We ran r²SCAN on V4C3Si [P63/mmc] and found that its formation energy is -0.61 eV atom⁻¹.
We ran GGA-PBEsol on a (11-20)-oriented LuPo₂Tl surface [No. 166] (6.6 Å thick film) and found that its electron affinity is 3.86 eV.
We ran r²SCAN on the (100) surface of SrAuBi2 [P4/nmm] (7.1 Å film) and found that its mean nearest-neighbour distance is 3.096 Å, its z_max − z_min of the slab's atomic positions is 5.396 Å and its shortest interatomic distance d_min is 2.840 Å.
When a (100)-oriented IrNiSi surface [No. 129] (12.2 Å thick film) is calculated with LDA, the density of states N(E) averaged over approximately EF ± 0.2 eV is 0.810 states/eV per atom.